Computed values

Task: estimate the ωB97X-D3(BJ) result for gaseous PH2Et (name: ethylphosphine).
Answer: r(P-H) (center to ligand) 1.418 Å, r(P-C) (center to ligand) 1.850 Å, θ_min(C–P–H) 97 deg, max. bond angle C-P-H 98 deg and H–P–H angle 93 deg

Q: What does ωB97X-D3(BJ) give for gaseous PH(SiH3) (name: hydrido(silyl)phosphorus)?
A: The r(P-H) (center to ligand) is 1.421 Å, the P–Si distance is 2.240 Å and the angle between the P–H and P–Si bonds is 92 deg.

Task: estimate the ωB97X-D3(BJ) result for gaseous PH2(OSiMe3)⁻ (doublet, anion of: (trimethylsiloxy)phosphine) (remark: the ion is at best metastable).
Answer: r(P-H) (center to ligand) 1.419 Å, P–O distance 2.401 Å, H–P–H angle 94 deg, θ_min(H–P–O) 81 deg and max. bond angle H-P-O 83 deg

Q: What does ωB97X-D3(BJ) give for gaseous PH2(OtBu) (name: (tert-butoxy)phosphine)?
A: The r(P-H) (center to ligand) is 1.428 Å, the P–O distance is 1.630 Å, the H–P–H angle is 92 deg and the angle between the P–H and P–O bonds is 102 deg.

Task: estimate the ωB97X-D3(BJ) result for gaseous PHMe (name: hydrido(methyl)phosphorus).
Answer: r(P-H) (center to ligand) 1.422 Å, P–C distance 1.843 Å and angle between the P–C and P–H bonds 96 deg